## Al2O5Si [Pnnm]
r2SCAN results
theoretical density: 3.15 g/cm^3
atomisation energy per atom: 6.46 eV atom⁻¹
measured: density 3.18 g/cm³ (andalusite, specific gravity of mineral)

## Fe2MgO14Sr6W [C2]
r²SCAN+U results
theoretical density: 5.74 g/cm^3
formation energy with respect to competing phases: 8 meV per atom

## silver copper tantalum telluride AgCu2TaTe4 [P-42m]
r2SCAN results
theoretical density: 6.73 g/cm^3
formation energy with respect to competing phases: -5 meV per atom
atomisation energy per atom: 3.78 eV atom⁻¹

## Ba4GeTe2 [I-42d]
r²SCAN+rVV10 results
theoretical density: 5.31 g/cm^3
formation energy with respect to competing phases: 12 meV per atom
atomisation energy per atom: 4.05 eV atom⁻¹

## magnesium tungstate [C2/m]
r2SCAN results
theoretical density: 5.60 g/cm^3
formation energy with respect to competing phases: 45 meV per atom
atomisation energy per atom: 6.12 eV atom⁻¹
measured: MgWO4 (P2/c): density 6.89 g/cm³

## MgBe3(CO3)4 [C2]
r²SCAN+rVV10 results
theoretical density: 2.23 g/cm^3
formation energy with respect to competing phases: 26 meV per atom
atomisation energy per atom: 6.01 eV atom⁻¹

## calcium cobalt nickel silicide Ca2CoNi3Si4 [P-4m2]
r2SCAN results
theoretical density: 4.70 g/cm^3
formation energy with respect to competing phases: -1 meV per atom
atomisation energy per atom: 4.77 eV atom⁻¹
DOS at EF: 0.48 per eV per atom

## ScW2Mo intermetallic [P4/nmm]
PBEsol results
theoretical density: 12.26 g/cm^3
formation energy with respect to competing phases: 13 meV per atom
DOS at EF: 0.58 per eV per atom

## magnesium osmium molybdenum oxide Mg23OsMo8O48 [R3]
HSE06 results
theoretical density: 4.54 g/cm^3

## lithium oxide [P-31m]
r2SCAN results
theoretical density: 1.80 g/cm^3
formation energy with respect to competing phases: 136 meV per atom
atomisation energy per atom: 3.84 eV atom⁻¹
measured: Li2O (Fm-3m): density 2.01 g/cm³ (288 to 293 K), cohesive energy 279 kcal/mol (298 K)

## Ag2CdS2Se2Sn [P2/m]
r²SCAN+rVV10 results
theoretical density: 6.67 g/cm^3
formation energy with respect to competing phases: 46 meV per atom
atomisation energy per atom: 3.22 eV atom⁻¹
DOS at EF: 0.22 per eV per atom

## K2ReO4 [I4/mmm]
r2SCAN results
theoretical density: 5.35 g/cm^3
formation energy with respect to competing phases: 38 meV per atom
atomisation energy per atom: 4.87 eV atom⁻¹

## Sc2MnCo3 intermetallic [R-3m]
r2SCAN results
theoretical density: 6.18 g/cm^3
formation energy with respect to competing phases: 7 meV per atom
atomisation energy per atom: 4.52 eV atom⁻¹
DOS at EF: 0.68 per eV per atom

## orthorhombic germanium monosulfide
r²SCAN+rVV10 results
theoretical density: 4.12 g/cm^3
formation energy with respect to competing phases: 20 meV per atom
atomisation energy per atom: 3.85 eV atom⁻¹
measured: density 4.2 g/cm³ (orthorhombic, B16 type), cohesive energy 3.71 eV per atom (heats of formation)

## As2B9NaP8 [C222]
r2SCAN results
theoretical density: 3.32 g/cm^3
formation energy with respect to competing phases: 32 meV per atom
atomisation energy per atom: 4.90 eV atom⁻¹

## Gd8O27Si8 [P1]
r2SCAN results
theoretical density: 5.93 g/cm^3
formation energy with respect to competing phases: 36 meV per atom
atomisation energy per atom: 6.78 eV atom⁻¹

## Fe7InS32Sc15Sr [Cm]
HSE06 results
theoretical density: 3.17 g/cm^3
formation energy with respect to competing phases: 25 meV per atom

## ThCr2Si2-type Pd2Sb2Sr [I4/mmm]
r2SCAN results
theoretical density: 7.59 g/cm^3
formation energy with respect to competing phases: 12 meV per atom
atomisation energy per atom: 3.83 eV atom⁻¹
DOS at EF: 0.36 per eV per atom

## Ta36C17 [P-3m1], no spin
r2SCAN results
theoretical density: 15.01 g/cm^3
atomisation energy per atom: 8.49 eV atom⁻¹
DOS at EF: 0.38 per eV per atom

## ZnSnF4 [C2/c]
PBEsol results
theoretical density: 5.44 g/cm^3
formation energy with respect to competing phases: 15 meV per atom

## tantalum tetratelluride [P4/ncc]
r²SCAN+rVV10 results
theoretical density: 7.76 g/cm^3
formation energy with respect to competing phases: -21 meV per atom
atomisation energy per atom: 3.97 eV atom⁻¹
DOS at EF: 0.15 per eV per atom

## Ti2PbBi intermetallic [C2]
r2SCAN results
theoretical density: 8.52 g/cm^3
formation energy with respect to competing phases: 137 meV per atom
atomisation energy per atom: 3.69 eV atom⁻¹
DOS at EF: 0.63 per eV per atom

## cesium tungsten oxide Cs16W7O29 [P1]
r2SCAN results
theoretical density: 4.91 g/cm^3

## gallium aluminum selenide GaAl2Se3 [C2/c]
r²SCAN+D4 results
theoretical density: 3.99 g/cm^3
formation energy with respect to competing phases: 42 meV per atom

## BC16CrGa15V47 [Pm]
r2SCAN results
theoretical density: 6.47 g/cm^3
formation energy with respect to competing phases: 37 meV per atom
atomisation energy per atom: 5.40 eV atom⁻¹
DOS at EF: 0.52 per eV per atom

## zinc cobalt scandium sulfide Zn8Co15ScS32 [R-3m]
r2SCAN results
theoretical density: 4.59 g/cm^3
atomisation energy per atom: 3.94 eV atom⁻¹

## LaNi2Zn3 intermetallic [P6/mmm]
r2SCAN results
theoretical density: 7.76 g/cm^3
formation energy with respect to competing phases: 14 meV per atom
atomisation energy per atom: 3.30 eV atom⁻¹
DOS at EF: 0.67 per eV per atom

## sulvanite-type copper vanadium telluride
r2SCAN results
theoretical density: 6.06 g/cm^3
formation energy with respect to competing phases: -49 meV per atom
atomisation energy per atom: 3.48 eV atom⁻¹

## strontium aluminum germanide SrAl2Ge2 [P-3m1]
r2SCAN results
theoretical density: 4.12 g/cm^3
formation energy with respect to competing phases: -121 meV per atom
atomisation energy per atom: 3.84 eV atom⁻¹
DOS at EF: 0.05 per eV per atom

## GeInLa2RbTe2 [P63/mmc]
r²SCAN+rVV10 results
theoretical density: 5.57 g/cm^3
formation energy with respect to competing phases: 128 meV per atom
atomisation energy per atom: 4.20 eV atom⁻¹
DOS at EF: 0.42 per eV per atom

## Mo4C3 [P63/mmc], no spin
r2SCAN results
theoretical density: 8.85 g/cm^3
atomisation energy per atom: 6.54 eV atom⁻¹
DOS at EF: 0.34 per eV per atom

## tantalum niobium rhodium selenide Ta4Nb2RhSe2 [I4/mmm]
rev-vdW-DF2 results
theoretical density: 11.84 g/cm^3
formation energy with respect to competing phases: 130 meV per atom
DOS at EF: 0.60 per eV per atom